{"compound": "NbSe", "space_group": "P2₁/m", "method": "r2SCAN+rVV10", "energy of formation [eV/atom]": -0.9}
{"compound": "CuAuGe", "space_group": "P4/nmm", "method": "r²SCAN", "energy of formation [eV/atom]": 0.1}
{"compound": "Cr(BF₄)F₂", "space_group": "P-1", "method": "r2SCAN+U", "energy of formation [eV/atom]": -3.0}
{"compound": "BaFe4O7", "space_group": "P-31c", "method": "r2SCAN+U", "energy of formation [eV/atom]": -2.0}